First-principles data

Q: What does PBE0-D3(BJ)//ωB97X-D3(BJ) give for the gas-phase dissociative electron attachment e⁻ + GaMe2Br → GaMeBr⁻ + CH3 (remark: not checked against measurements)?
A: The thermochemical threshold at 0 K is 1.20 eV.

Q: What does rev-vdW-DF2//r2SCAN+rVV10 give for BuNH2 adsorbed on bare α-MoO3(010) (coverage 0.77 × 10¹⁴ cm⁻², molecular state)?
A: The adsorption energy (negative if bound) is -0.53 eV.

Q: What does harmonic transition-state theory on optB88-vdW//rev-vdW-DF2 give for the reaction Ni(EtCp)2* + H* → Ni(EtCp)* + EtCpH* on Ni-terminated δ-Ni2Si(100) (axes b < a < c) (EtCpH: 1-ethylcyclopentadiene) (remark: the same calculation in rev-vdW-DF2 missed its lab check on barriers; the path may rise further; only an estimate, as no saddle converged)?
A: The log10 of the site-normalized forward rate constant in s⁻¹ at unit coverages, 200 °C is 2.3, the log10 of the site-normalized forward rate constant in s⁻¹ at unit coverages, 300 °C is 4.1, the log10 of the site-normalized forward rate constant in s⁻¹ at unit coverages, 400 °C is 5.4 and the log10 of the site-normalized backward rate constant in s⁻¹ at unit coverages, 300 °C is -17.2.

Q: What does RPBE ΔSCF on r2SCAN+rVV10 geometries give for a Ta atom (bonded to 4 N) of gaseous (tert-butylimido)tris(dimethylamido)tantalum (Ta(NtBu)(NMe2)3) (isolated molecule) (remark: its lab check passed, but lacked some of these elements; its calibration, in a metal, may not carry over; less sure for a transition metal in a compound)?
A: The vacuum-referenced Ta 4f7/2 core-level binding energy calibrated against one experimental peak is 28.66 eV.

Q: What does ωB97M(2)//PBE0-D3(BJ) give for the gas-phase reaction Ti(NH2)(NMe2)3 → Ti(NMe2)3 + NH2 (remark: not checked against measurements)?
A: The bond strength as the dissociation enthalpy at T = 298 K is 385.5 kJ/mol.

Q: What does rev-vdW-DF2//r2SCAN+rVV10 give for the reaction HfCp2Cl2 → Hf(C5H5)2Cl* + Cl* (HfCp2Cl2 = dichlorobis(cyclopentadienyl)hafnium) on a-Al2O3 (7.2 OH/nm²) (lateral cell area: 1.11 nm²) (remark: not checked against measurements; one patch of a glass that a learned potential made; the product isn't quite the equation's; the slab has a lower form)?
A: The final-state energy with products adsorbed, relative to reactants at infinite separation is -1.22 eV.

Q: What does DFT-HSE06 give for polar orthorhombic (Pca21) HfO2 with N on 1.56% of the anion sites and F on 1.56% of the anion sites (variable-cell relaxation to zero stress, Hf32O62NF supercell) (remark: not checked against measurements)?
A: The tr(ε_∞)/3 is 4.43.

Q: What does r2SCAN on a learned potential's geometries give for an excess carbon atom in a-TiSi (averaged over cells) (remark: a learned potential made the glass; too high, as those sites weren't relaxed in DFT)?
A: The median energy of its other sites above the most stable is 1.72 eV.

Task: estimate the LAK + Landauer transport result for the fcc Cu(111) / 2 atomic planes of hcp Ru(0001) / fcc Cu(111) junction (listed from the bottom up, coherent, strained by up to 6.5%, close-packed rows parallel, the two leads aligned) (remark: the same calculation in r2SCAN missed its lab check on sharp joins of pure metals; an idealized interface; a layer is distorted or partly rebuilt).
Answer: RA product 0.856 fΩ m², mean reflection coefficient for electrons 48.8 % and area-normalized Landauer conductance 0.5709 ×10¹⁵ S/m²

Task: estimate the r2SCAN+rVV10 result for the etch step (*N)2(*NH)Si(NH2) + HF(g) → (*N)(*NH)SiF(NH2) + *NH (HF breaking the Si-N back bond (to *N), with a neighbouring group of the surface as the proton's relay) on β-Si3N4(0001) with 6.0 NH2 and 6.0 NH per nm² (1.50 nm² cell) (remark: not checked against measurements).
Answer: E_ads before reaction (negative = bound) -0.77 eV

Q: What does r2SCAN on r2SCAN+rVV10 geometries give for a free-standing (001) film of 6 cation layers cut from polar orthorhombic (Pca21) HfO2 (polar axis c, 1×2 cell, with 2 × (OH⁻ added on the positive face and H⁺ added on the negative face), doped with 2 Nd for Hf and 1 O vacancy per 52 Å² cell, dopants in the outermost cation layer at the polarization's negative face) (remark: the same calculation in r2SCAN+rVV10 missed its lab check; the doped film is only metastable with the dopants in the middle)?
A: The segregation energy from the film's middle (negative if favorable) is -0.668 eV per Nd.

Q: What does HSE06 ΔSCF give for an O atom (bonded to 1 H at 1.00 Å and 2 Si at 1.82 to 1.83 Å; bonded to the added H; at the interface) at interstitial H (charge +1; 1.0 Å into the amorphous SiO2 from the interface) in a stack of SiO2 on Si0.75Ge0.25(001) strained to Si (remark: atoms' shifts narrowly missed their lab check; one small model of the interface; the alloy is an ordered stand-in)?
A: The O 1s core-level shift relative to the same atom in the defect-free structure is 2.92 eV.